Simulation summary

DSH gives triclinic Ag2CdBr2I2 (P1) a computed band-gap energy of 4.14 eV.

PBEsol predicts that monoclinic CuCo2CrO4 (C2/m) (ε_biax = +0.8% in the (001) plane) has a net spin moment of 0.53 Bohr magnetons per atom.